Bi5SbS4Te5 (Cm) / SG4 (remark: doubtful: it includes the strain energy of another functional's geometry) / energy of formation -0.21 eV per atom